Calculated properties

* BN (F-43m), struck B lattice atom, primary knock-on atom with 4 bonds to nitrogen, 0 K simulation cell of 184 atoms, launched roughly 3° off [110] and 38° from head-on toward a bonded neighbor, launch line passing 0.1 Å from the boron atom 2.5 Å ahead: r²SCAN molecular dynamics (remark: not checked against measurements) energy stored in the relaxed damage (after a recoil of 27.1 eV) 14.17 eV, energy stored in the relaxed damage (after a recoil of 32.6 eV) 14.17 eV, energy stored in the relaxed damage (after a recoil of 88.7 eV) 14.63 eV
* Si2N2O, struck N lattice atom, 200-atom sinoite supercell with a > b > c at 0 K, struck atom 3-fold coordinated by Si, momentum along [-0.82 0.89 1], at 38° to the direction of a bonded atom, initial line of flight passing 1.0 Å from the O atom 2.5 Å ahead: r²SCAN molecular dynamics (remark: not checked against measurements) energy stored in the relaxed damage (after a recoil of 20.6 eV) 10.49 eV